Within HSE06 on r²SCAN+rVV10 geometries, cubic NaCl-structured Ga0.75Sc0.25N with anion-site O (6.25% of anion sites) compensated by cation-site vacancies (2.08% of cation sites) (zero external stress, random alloy modelled by one Ga35Sc12N45O3 SQS) (remark: this method missed its lab check) is found to have a theoretical band gap (counting any defect levels) of 3.43 eV.
O* + HF* → F* + OH* on Co(0001) was studied in harmonic transition-state theory on rev-vdW-DF2 (remark: this method missed its lab check on barriers), where its log10 of the reverse rate constant in s⁻¹ at 300 °C, per site at unit coverages equals 10.0.
Within optB88-vdW//rev-vdW-DF2, the Si-terminated HfSi(210) slab with SiBrCH3 adsorbed (bulk axes b < c < a) (remark: the same calculation in rev-vdW-DF2 missed its lab check; some starts fell apart, so it may be short-lived) is found to have a formation energy referenced to gas-phase CH4, SiH4, HBr and H2 of -1.73 eV.
Within HISS, Lu_Hf in HfO2 [Pca2_1, #29] (net spin moment: 1 μB for charge 0, 0 μB for charge -1) (remark: the same atoms are lower as another defect; the carrier changes its orbital on the way; from an extrapolated curve; such barriers missed their lab check, and real ones can be far lower) is found to have a classical barrier for hole capture at charge state -1 (configuration-coordinate diagram) of 0.01 eV.
the gas-phase dissociation HCOOMe → CH3OCO + H (parent molecule: methyl formate) was studied in PBE0-D3(BJ)//ωB97X-D3(BJ) (remark: not checked against measurements), where its bond dissociation energy at 0 K equals 4.08 eV.
Within r²SCAN ΔSCF, an O atom (neighbours In at 2.04 Å (which has 5 O), In at 2.11 Å (6 O), In at 2.12 Å (6 O); 2.55 Å from the defect) at an O vacancy holding one H (charge -1; as H on metal; the missing O was bonded to 1 In and 2 Ga; nearest metals Ga at 1.7 Å, Ga at 1.9 Å, In at 2.0 Å, In at 3.2 Å and Ga at 3.2 Å) in a-InGaO (In:Ga = 3:1) (remark: not checked against measurements; a learned potential made the glass; it may ionize in a larger cell; metals trap two of the electrons, and in HSE06 such forms are almost never as stable as charge +1; without the cell's charged background, about 0.2 eV higher per unit of positive charge) is found to have a XPS chemical shift ΔE_b of the O 1s level relative to its mean in the defect-free film of -0.27 eV.
Within HSE06 (relaxed in HSE06) + transition-state theory with r²SCAN prefactors, interstitial H in a non-crystalline In-Ga-Zn mixed oxide (In:Ga:Zn = 10:1:1 by moles of metal) (177-atom supercell, sample 4) (remark: a learned potential made the glass; the activation energy is too high, to judge by measurements) is found to have a log10 of the defect diffusion coefficient in cm²/s for charge state +1 at 100 °C of -21.5, a log10 of the defect diffusion coefficient in cm²/s for charge state +1 at 200 °C of -17.5, a log10 of the defect diffusion coefficient in cm²/s for charge state +1 at 300 °C of -14.8 and a log10 of the defect diffusion coefficient in cm²/s for charge state +1 at 400 °C of -12.9.
an adlayer of atomic Br on Si-terminated NbSi2(10-12) (1.53 nm² cell) was studied in r²SCAN+rVV10//rev-vdW-DF2 (remark: not checked against measurements; the surface itself rearranges; at best metastable in rev-vdW-DF2; may be far too high, as forms that rebuild the surface were set aside), where its E_form per adsorbate (mean, 11.1 nm⁻², Br2(g) reference) equals -1.36 eV and its E_form per adsorbate (mean, 11.7 nm⁻², Br2(g) reference) equals -1.19 eV.
the aqueous oxidation of the Ge-Si bond of GeH(OH)2-SiH3 (a cluster model of SiGe) by H2O2 (3 further explicit waters, etchant at 1 mol/L, multistep oxidation) was studied in ωB97M-V/C-PCM//B3LYP-D4 (remark: this method missed its lab check; the change with temperature is unreliable; ωB97M-V's barriers for Ge and SiGe are far above those from measured etch rates), where its log10 of the pseudo-first-order Eyring rate constant per bond in s⁻¹ at 80 °C and 1 mol/L etchant equals -1.6.
The etch step (*O)3SiH + HCl(g) → (*O)3SiCl + H2(g) (HCl replacing H) on α-cristobalite SiO2(101) with 4.9 Si-H per nm² (1.63 nm² surface cell) was studied in HSE06-D3(BJ)//r²SCAN+rVV10 with a ωB97M-V cluster correction (remark: r2SCAN+rVV10 missed its lab check on barriers), where its activation energy from the adsorbed state equals 1.92 eV, its ΔE‡ measured from the separated reactants equals 1.69 eV, its reverse barrier from the adsorbed products equals 2.68 eV and its effective activation energy E_a,eff (largest rise from any state to any subsequent state, desorption included) equals 1.92 eV.
an isolated system of one neutral nickel atom and one neutral indium atom (lowest-lying electronic state obtained) was studied in scalar-relativistic r²SCAN, where its excitation energy from the lowest to the next electron configuration found at 1.8 Å equals 0.65 eV, its excitation energy from the lowest to the next electron configuration found at 2 Å equals 0.01 eV and its excitation energy from the lowest to the next electron configuration found at 2.2 Å equals 0.43 eV.
Within r²SCAN-D4/SMD//B3LYP-D4, aqueous-phase scission of the silicon–oxygen bond in Si(OSiH3)2F-OSiH3 (a molecular model for SiO2) by the HF2⁻ ion (3 extra explicit H2O, [etchant] = 1 M, associative pathway) (remark: this method missed its lab check; the change with temperature is unreliable; B3LYP-D4 and ωB97M-V disagree, so the saddle may be misplaced) is found to have a log10 of the pseudo-first-order Eyring rate constant per bond in s⁻¹ at 80 °C and 1 mol/L etchant of 5.4.
Within a collision-limit estimate on ωB97M(2)//PBE0-D3(BJ), the gas-phase reaction AlH2I → AlH2 + I (remark: not checked against measurements) is found to have a log₁₀ of the upper-bound high-pressure-limit rate coefficient in s⁻¹ at 200 °C of -22.9, a log₁₀ of the upper-bound high-pressure-limit rate coefficient in s⁻¹ at 300 °C of -16.1 and a log₁₀ of the upper-bound high-pressure-limit rate coefficient in s⁻¹ at 400 °C of -11.4.
Within RPBE + transition-state theory with r²SCAN vibrations, aluminum-on-tungsten-site plus tungsten monovacancy pair in Al5W [P6_322, #182] (remark: the same calculation in r2SCAN missed its lab check on diffusion in compounds; its lowest form is Al vacancy plus 2 × Al on W's site) is found to have a log10 of the defect diffusivity in the basal plane in cm²/s at 300 °C of -37.0.
The ligand transfer F* + HCl → Cl* + HF, which hands Cl to the added Zr atom (originally bonded to 6 F) on β-ZrF4(100) plus one ZrF4 formula unit (1.54 nm² surface cell) was studied in r²SCAN+rVV10 (remark: the saddle may be that of another motion), where its interatomic Cl-Zr distance in the activated complex (bond made by the reaction) equals 2.64 Å, its interatomic H-F distance in the activated complex (bond made by the reaction) equals 1.37 Å, its hydrogen-chlorine distance in the transition-state geometry, for the bond that breaks equals 1.39 Å, its fluorine-zirconium distance in the transition-state geometry, for the bond that breaks equals 2.00 Å and its lower limit of the imaginary vibrational frequency at the transition state equals 22 cm⁻¹.
F at the Σ9 (221)[1-10] symmetric tilt grain boundary in bcc Mo (one solute atom per 0.89 nm²) was studied in DFT-PBEsol (remark: the same calculation in r2SCAN missed its lab check), where its lowest segregation energy, referenced to a substitutional site in bulk Mo (negative values favour segregation) equals -2.80 eV.
Within PBE0-D3(BJ)/SMD//B3LYP-D4, the cleavage of the Ge–Ge bond in the Ge cluster model GeH(OH)2-GeH3 by aqueous OH⁻ (3 extra explicit H2O, [etchant] = 1 M, associative pathway) (remark: this method missed its lab check) is found to have a Gibbs energy change ΔG for forming the prereaction complex from the separated reactants at 25 °C of 14.6 kJ mol⁻¹, a free energy of the Ge–O bond-forming transition state TS1 relative to the isolated reactants at 25 °C of 36.8 kJ mol⁻¹, a ΔG of the first intermediate (adduct) vs. separated reactants at 25 °C of 32.7 kJ mol⁻¹, a free energy of the second transition state (Ge–Ge bond breaking) with respect to the isolated reactants at 25 °C of 66.8 kJ mol⁻¹, a ΔG of the second intermediate vs. separated reactants (bond broken, new group bound to the center, 25 °C) of 51.6 kJ mol⁻¹ and a TS3 free energy referenced to the free reactants (H transfer, 25 °C) of 71.9 kJ mol⁻¹.
Within binary-encounter-Bethe (BEB) theory on Hartree-Fock orbitals with an ωB97M-V threshold, gaseous C2F5CH2OH (name: 2,2,3,3,3-pentafluoro-1-propanol) is found to have a peak total electron-impact ionisation cross-section of 11.0 Å².
Within r²SCAN ΔSCF, the Ga_Sn-Sb_Sn associate in rutile SnO2 (charge 0, atom: Sb with 6 O at 1.98 to 2.03 Å, part of the defect) (remark: such values missed their lab check, which had only other elements) is found to have a Sb 3d XPS chemical shift vs. Sb on the Sn site (q = +1) of -0.47 eV, an initial-state Sb 3d binding-energy shift with respect to the Sb_Sn defect with charge +1 of -0.47 eV and a final-state relaxation contribution to the Sb 3d BE shift (reference: Sb on the Sn sublattice at charge +1) of 0.00 eV.
A Si dangling bond (backed by two Si and one Ge, a centre of the Pb family) near the interface of SiO2 on Si0.75Ge0.25(001) strained to Si (0.9 Å into the Si0.75Ge0.25 from interface 1, total charge 0, reaction: Si• + NH3 → Si-NH2 + H) was studied in DFT (r2SCAN) (remark: one path at one site in one model; the bonds that change differ from those named; the released atom ends up bonded, not free; may include a change elsewhere in the stack; the products have a lower arrangement; not checked against measurements), where its E_FS relative to neutral DB + NH3(g) equals 0.07 eV.
Within transition-state theory on HSE06-D3(BJ)//r²SCAN+rVV10, the ligand transfer O* + SO2Cl2 → O-SO2Cl* + Cl*, which hands Cl to a top Ti atom (originally bonded to 5 O) on bare rutile-phase TiO2(110) slab (1.15 nm² surface cell) (remark: not checked against measurements; a higher saddle may lie on the way; sensitive to the slab's thickness; the barrier may be largely the molecule's release from another site) is found to have a log10 of the rate per vacant site in s⁻¹ for barrier crossing from the gas phase, 1 Torr and 150 °C of -9.7, a log10 of the rate per vacant site in s⁻¹ for barrier crossing from the gas phase, 1 Torr and 250 °C of -7.7, a log10 of the rate per vacant site in s⁻¹ for barrier crossing from the gas phase, 1 Torr and 350 °C of -6.3, a log10 k_ads→TS (s⁻¹) at 150 °C, adsorbed state as reactant of -9.7, a log10 k_ads→TS (s⁻¹) at 250 °C, adsorbed state as reactant of -5.4 and a log10 k_ads→TS (s⁻¹) at 350 °C, adsorbed state as reactant of -2.4.
Within PBEsol (partly with r²SCAN force constants) + T-matrix and Boltzmann transport, interstitial B in wurtzite AlN [P63mc] (charge +3, no free-carrier scattering, 1e20 defects/cm³) (remark: the same calculation in r2SCAN missed its lab check on dopants that give free carriers; the defect's scattering is probably a little low; from a small supercell, whose images affect the defect strongly) is found to have a κ_L (⊥ c, 300 K) of 119 W/(m·K) and a lattice thermal conductivity along the c axis at 300 K of 117 W/(m·K).
An O atom (bonded to 1 Ga and 2 Zn; 3.07 Å from the defect) at an O vacancy holding one H (charge +1; as H on metal; the missing O was bonded to 2 Ga and 2 Zn; nearest metals Ga at 1.8 Å, Zn at 2.0 Å, Ga at 2.5 Å, Zn at 2.7 Å and Zn at 2.9 Å) in a-GaZnO (Ga:Zn = 1:1) was studied in LAK on r²SCAN geometries (remark: such values missed their lab check; a learned potential made the glass), where its electric quadrupole coupling constant C_Q of the O-17 nucleus equals -3.92 MHz.
A Zn atom (neighbours O at 1.92, 1.93 and 2.02 Å; H at 1.60 Å; nearest metal Zn at 2.64 Å; 1.6 Å from the defect) at an O vacancy holding two H (charge +2; as one H on metal and a hydroxyl; the missing O was bonded to 2 In and 2 Zn; nearest metals Zn at 1.8 Å, Zn at 2.3 Å, In at 2.5 Å, In at 2.6 Å and Zn at 2.8 Å) in amorphous In-Zn oxide (In:Zn = 1:3) was studied in DFT (r2SCAN) (remark: not checked against measurements; a learned potential made the glass; without the cell's charged background, about 0.2 eV higher per unit of positive charge; with the core hole its sign may differ), where its Zn 1s BE shift (initial state only) vs. mean Zn BE of the defect-free film equals 0.84 eV and its ΔE_B(Zn 1s, initial state) with respect to the same site in the defect-free cell equals 0.82 eV.